crystal & space group & theory & calculated Kane energy of the transition across the least direct gap [eV] \\
\hline
β-Sn2P2O7 & P-1 & r²SCAN & 0.00 \\
AgMoO2(AsO4) & Pnma & r²SCAN & 0.00 \\
InSb2Se4Cl & C2/m & r2SCAN+rVV10 & 0.06 \\
I-Cu2MoS4 & I-42m & r2SCAN+rVV10 & 0.38 \\